Simulation summary

r2SCAN+rVV10 predicts that polar orthorhombic (Pca21) Hf0.5Zr0.5O2 with Ce on 6.25% of the cation sites ((001) film at -3% biaxial strain, one quasi-random Hf15Zr15Ce2O64 cell) has an effective coordination number of Ce of 6.6, a mean bond length of Ce of 2.237 Å, an effective coordination number of Hf of 6.8, a mean bond length of Hf of 2.112 Å, an effective coordination number of Zr of 6.8 and a mean bond length of Zr of 2.123 Å. r2SCAN+rVV10 predicts that Ce-doped monoclinic ZrO2 (P21/c) with 6.25% of cation sites substituted (on a (111) polar-phase template at -3% epitaxial strain, in its own energetically favored orientation, one Zr30Ce2O64 quasirandom configuration) has an effective coordination number of Ce of 6.5, a mean bond length of Ce of 2.239 Å, an effective coordination number of Zr of 6.6, a mean bond length of Zr of 2.128 Å, an effective coordination number of O of 3.3 and a mean bond length of O of 2.133 Å. r2SCAN+rVV10 gives polar orthorhombic (Pca21) HfO2 with Ce on 6.25% of the cation sites ((001) film at +3% biaxial strain, one quasi-random Hf30Ce2O64 cell) an effective coordination number of Ce of 6.6, a mean bond length of Ce of 2.286 Å, an effective coordination number of Hf of 6.5, a mean bond length of Hf of 2.145 Å, an effective coordination number of O of 3.3 and a mean bond length of O of 2.152 Å. r2SCAN+rVV10 gives polar orthorhombic (Pca21) Hf0.5Zr0.5O2 with Ce on 12.5% of the cation sites ((111) film at 0% biaxial strain, one quasi-random Hf14Zr14Ce4O64 cell) an effective coordination number of Ce of 6.8, a mean bond length of Ce of 2.271 Å, an effective coordination number of Hf of 6.8, a mean bond length of Hf of 2.138 Å, an effective coordination number of Zr of 6.7 and a mean bond length of Zr of 2.149 Å. r2SCAN+rVV10 predicts that Gd–Ce co-doped polar o-phase Hf0.5Zr0.5O2 (Pca2_1) with Gd on 12.5% and Ce on 6.25% of cation sites, compensated by vacancies on 3.12% of O sites (zero pressure, one Hf13Zr13Gd4Ce2O62 SQS) (remark: the polar phase is strongly distorted; a more distorted form of the stress-free polar phase is lower) has an effective coordination number of Ce of 7.2, a mean bond length of Ce of 2.296 Å, an effective coordination number of O of 3.3 and a mean bond length of O of 2.160 Å. r2SCAN+rVV10 predicts that tetragonal (P42/nmc) Hf0.5Zr0.5O2 co-doped with Y on 6.25% and Ce on 3.12% of the cation sites, with compensating vacancies on 1.56% of the O sites (zero pressure, one Zr15Hf14Y2CeO63 SQS) has an effective coordination number of Ce of 7.8, a mean bond length of Ce of 2.318 Å, an effective coordination number of O of 3.4 and a mean bond length of O of 2.161 Å. r2SCAN+rVV10 predicts that polar o-HfO2 with 25% of the cations replaced by Ce (zero pressure, one Hf24Ce8O64 SQS) has an effective coordination number of Ce of 6.8, a mean bond length of Ce of 2.274 Å, an effective coordination number of Hf of 6.7, a mean bond length of Hf of 2.140 Å, an effective coordination number of O of 3.3 and a mean bond length of O of 2.164 Å. r2SCAN+rVV10 gives P21/c-phase ZrO2 with 12.5% Ce on cation sites, the dopants filling adjacent cation planes in turn, with the plane normal along the polar phase's b axis (σ = 0, Zr28Ce4O64 supercell) an effective coordination number of Ce of 6.7, a mean bond length of Ce of 2.263 Å, an effective coordination number of Zr of 6.7, a mean bond length of Zr of 2.148 Å, an effective coordination number of O of 3.4 and a mean bond length of O of 2.160 Å. r2SCAN+rVV10 predicts that Ce-doped tetragonal Hf0.5Zr0.5O2 (P42/nmc) with 3.12% of the cation sites substituted (zero pressure, one Zr16Hf15CeO64 SQS) has an effective coordination number of Ce of 7.6, a mean bond length of Ce of 2.288 Å, an effective coordination number of Hf of 6.6, a mean bond length of Hf of 2.140 Å, an effective coordination number of Zr of 6.7 and a mean bond length of Zr of 2.156 Å. r2SCAN+rVV10 predicts that the antipolar Pbca phase of ZrO2 with 6.25% Ce substitution on the cation sublattice (zero pressure, one Zr30Ce2O64 SQS) has an effective coordination number of Ce of 6.8, a mean bond length of Ce of 2.265 Å, an effective coordination number of Zr of 6.8, a mean bond length of Zr of 2.152 Å, an effective coordination number of O of 3.4 and a mean bond length of O of 2.155 Å. r2SCAN+rVV10 gives Ce-doped tetragonal Hf0.25Zr0.75O2 (P42/nmc) with 6.25% of the cation sites substituted (zero pressure, one Zr23Hf7Ce2O64 SQS) an effective coordination number of Ce of 7.6, a mean bond length of Ce of 2.292 Å, an effective coordination number of Zr of 6.7, a mean bond length of Zr of 2.159 Å, an effective coordination number of Hf of 6.5 and a mean bond length of Hf of 2.140 Å. r2SCAN+rVV10 predicts that tetragonal (P42/nmc) HfO2 with Ce on 12.5% of the cation sites (clamped to the polar phase's (111) plane at -2% biaxial strain, in its own lowest orientation, one quasi-random Hf28Ce4O64 cell) (remark: the tetragonal cell is distorted, and is tetragonal only on average) has an effective coordination number of Ce of 7.0, a mean bond length of Ce of 2.281 Å, an effective coordination number of Hf of 6.3, a mean bond length of Hf of 2.126 Å, an effective coordination number of O of 3.2 and a mean bond length of O of 2.141 Å. r2SCAN+rVV10 predicts that the antipolar Pbca phase of Hf0.25Zr0.75O2 with 3.12% Ce substitution on the cation sublattice (zero pressure, one Zr24Hf7CeO64 SQS) has an effective coordination number of Ce of 6.8, a mean bond length of Ce of 2.262 Å, an effective coordination number of Zr of 6.8, a mean bond length of Zr of 2.150 Å, an effective coordination number of Hf of 6.9 and a mean bond length of Hf of 2.138 Å. r2SCAN+rVV10 gives polar o-ZrO2 with 25% of the cations replaced by Ce (zero pressure, one Zr24Ce8O64 SQS) (remark: the polar phase is strongly distorted) an effective coordination number of Ce of 6.9, a mean bond length of Ce of 2.284 Å, an effective coordination number of Zr of 6.6, a mean bond length of Zr of 2.152 Å, an effective coordination number of O of 3.3 and a mean bond length of O of 2.177 Å. r2SCAN+rVV10 predicts that the antipolar Pbca phase of ZrO2 with 9.38% Ce substitution on the cation sublattice (zero pressure, one Zr29Ce3O64 SQS) has an effective coordination number of Ce of 6.8, a mean bond length of Ce of 2.268 Å, an effective coordination number of Zr of 6.8, a mean bond length of Zr of 2.153 Å, an effective coordination number of O of 3.4 and a mean bond length of O of 2.159 Å.